compound  case  method  remark  transition-state energy relative to the adsorbed reactant [eV]
N<sub>2</sub>H<sub>4</sub>* → 2 NH<sub>2</sub>* on Cp-precovered Mo(321) (2.4 Cp/nm²)  supercell area of 1.67 nm²  r2SCAN+rVV10//rev-vdW-DF2  the same calculation in rev-vdW-DF2 missed its lab check on clean surfaces' barriers; the layer has a lower arrangement that the search missed  0.47
Ti(CH<sub>3</sub>)Cl* dissociation to Ti(CH<sub>3</sub>)* and Cl* on C54-phase TiSi<sub>2</sub>(131) with mixed Si/Ti termination (indexed with a < b < c)  -  r2SCAN+rVV10//rev-vdW-DF2  the same calculation in rev-vdW-DF2 missed its lab check  1.46
splitting of surface-bound CH<sub>2</sub>CH into surface-bound CH<sub>2</sub> and CH on the Si-terminated (210) face of HfSi (b shortest, a longest)  -  rev-vdW-DF2  this method missed its lab check  1.63
SiHCH3* → SiCH3* + H* on the Sc/Si-terminated ScSi(010) surface (lattice constants c < a < b)  -  optB88-vdW//rev-vdW-DF2  the same calculation in rev-vdW-DF2 missed its lab check  0.47